First-principles data

Mo3WTe8 (space group Imm2); r2SCAN+rVV10; maximum distance from Te to its first-shell neighbors 2.726 Å
orthorhombic RhTe<sub>2</sub> (space group Pnnm), ε_[010] = -0.5%, uniaxial; DFT (PBEsol); maximum distance from Te to its first-shell neighbors 2.962 Å; mean lateral strain ε<sub>lat</sub> 0.173 %
Pb3Sn3STe5 (space group Pmmm), +0.75% uniaxial strain along [001]; r2SCAN meta-GGA; maximum distance from Te to its first-shell neighbors 3.280 Å; mean lateral strain ε<sub>lat</sub> -0.213 %
orthorhombic MnTe (space group Cmc2<sub>1</sub>), ε_[010] = +0.75%, uniaxial; DFT (PBEsol); maximum distance from Te to its first-shell neighbors 2.667 Å
SnTeO4 (space group Cmmm), at 15 GPa; DFT (PBEsol); maximum distance from Te to its first-shell neighbors 2.128 Å; volume change -7.169 %
monoclinic NiVTe<sub>4</sub> (space group P2<sub>1</sub>/m), ε_[010] = -1.2%, uniaxial; DFT (PBEsol); maximum distance from Te to its first-shell neighbors 2.720 Å; mean lateral strain ε<sub>lat</sub> 0.465 %
γ-TeO<sub>2</sub>, ε_[100] = +0.8%, uniaxial; DFT (PBE); maximum distance from Te to its first-shell neighbors 2.217 Å; mean lateral strain ε<sub>lat</sub> -0.056 %
monoclinic ordered In<sub>2</sub>S<sub>1.5</sub>Te<sub>1.5</sub> (space group C2/m), under biaxial strain of +1% in the (100) plane; r2SCAN+rVV10; maximum distance from Te to its first-shell neighbors 3.115 Å; perpendicular strain ε<sub>⊥</sub> along the (100) normal -1.048 %
orthorhombic SbVTe<sub>4</sub> (space group Pmn2<sub>1</sub>), under biaxial strain of -1% in the (001) plane; PBE+D3(BJ); maximum distance from Te to its first-shell neighbors 3.301 Å
SnGeTe2 (space group Cm), +0.75% biaxial strain in the (001) plane; DFT (PBEsol); maximum distance from Te to its first-shell neighbors 3.248 Å
Zn3STe2 (space group Cm), +3% biaxial strain in the (010) plane; DFT (PBE); maximum distance from Te to its first-shell neighbors 2.760 Å; perpendicular strain ε<sub>⊥</sub> along the (010) normal -1.801 %
orthorhombic ordered SnSe<sub>0.5</sub>Te<sub>0.5</sub> (space group Amm2); rev-vdW-DF2; maximum distance from Te to its first-shell neighbors 3.125 Å